First-principles data

When GeSi2 (I4_1/amd) (at 1.5 GPa) is calculated with hybrid DFT (HSE06), the calculated smallest direct gap is 1.060 eV.
When Cd4HgS4Se (R3m) is calculated with SG4, the calculated smallest direct gap is 0.425 eV.
When Zn7S3Te4 (Imm2) (+4.5% shear strain between [001] and [100]) is calculated with hybrid DFT (HSE06), the calculated smallest direct gap is 1.538 eV, the energy relative to the unstrained cell is 5.687 meV/atom and the shear stress is 1.628 GPa.
We ran hybrid DFT (HSE06) on ScCuSnS3 (P2_1/m) and found that its calculated smallest direct gap is 2.133 eV and its hole mass (harmonic mean over directions) is 0.541 m_e.